First-principles data

Formula & Symmetry & Case & Theory & Remark & Result & lab value \\
\hline
AlCoRhTi & P4mm & - & DFT (PBEsol) & - & resistivity times mean free path, ρλ (mean over directions) 14.60 10⁻¹⁶ Ω m²; resistivity times mean free path, ρλ (in the basal plane) 11.21 10⁻¹⁶ Ω m²; resistivity times mean free path, ρλ (along c) 36.85 10⁻¹⁶ Ω m²; Poisson's ratio (Hill average) 0.338; longitudinal speed of sound in a polycrystal 6.292 km/s; transverse speed of sound in a polycrystal 3.114 km/s & - \\
AsBGaN & P6̄m2 & -0.5% (0001) biaxial strain & PBE+D3(BJ) & doubtful & mean in-plane stress, positive in tension -2.806 GPa & - \\
AlCu₆Rh & P6̄m2 & - & MACE-MPA-0 (machine-learned potential) & - & bulk modulus 143 GPa & - \\
N₂NaTa & R3̄m & -1.6% (112̄0) biaxial strain & PET-OMAD-S (machine-learned potential) & - & energy relative to the unstrained cell 6.136 meV/atom; mean in-plane stress, positive in tension -5.284 GPa & - \\
rock-salt SnAs & Fm-3m & - & PBE+rVV10L & - & bulk modulus 69 GPa & - \\
A15 Nb₃Sn & - & +1% (001) biaxial strain & r2SCAN meta-GGA & - & density of states within about 0.2 eV of the Fermi level 1.212 states/eV per atom; mean in-plane stress, positive in tension 1.632 GPa & - \\
pyrite-type RuS2 & Pa-3 & - & HSE06 hybrid DFT & - & theoretical smallest direct gap 1.954 eV & smallest direct gap 1.85 eV \\
ordered AlAs₀.₅Sb₀.₅ & P4̄m2 & - & PBEsol+SOC & - & lowest optical phonon at the zone centre (negative if imaginary) 73.25 cm⁻¹ & - \\